Calculated properties

1. amorphous SiOCN network in which 11% of the atoms are hydrogen (simulation cell Si40O40N18C10H14), one HCl molecule, at one cell's lowest site, centred 3.17 Å from the nearest atom of the undisturbed glass, closest contact H to N 1.87 Å: rev-vdW-DF2 on r2SCAN+rVV10 geometries (remark: not checked against measurements; the glass is a bond-switching model; for the intact gas, which may also react with the glass) solution energy E_sol (gas-phase reference, negative = bound) -0.57 eV
2. Si32C16O48H32 supercell representing OSG (SiCOH) with one CH2 bridge per three oxygen bridges, one CO2 molecule, at one cell's lowest site, centred 2.9 Å from the nearest atom of the undisturbed glass, closest contact O to H 2.66 Å: PBE0-D3(BJ) on r2SCAN+rVV10 geometries (remark: not checked against measurements; the glass is a bond-switching model) solution energy E_sol (gas-phase reference, negative = bound) -0.39 eV
3. hydrogenated amorphous silicon carbonitride (SiCN:H) with 21% H (modelled as Si46N32C26H28), one Cl2 molecule, at one cell's lowest site, centred 1.98 Å from the nearest atom of the undisturbed glass, closest contact Cl to H 2.28 Å: r2SCAN on r2SCAN+rVV10 geometries (remark: not checked against measurements; the glass is a bond-switching model; for the intact gas, which may also react with the glass) solution energy E_sol (gas-phase reference, negative = bound) 0.03 eV
4. NiAl intermetallic in Pm-3m, substitutional hafnium impurity at the nickel site, rich limits set by the pure elements or spontaneous vacancies, ignoring other compounds: r²SCAN (remark: not checked against measurements) defect formation energy of dissolved Hf, Ni-rich chemical potentials, bulk Hf reference 2.92 eV, defect formation energy of dissolved Hf, Al-rich chemical potentials, bulk Hf reference 1.87 eV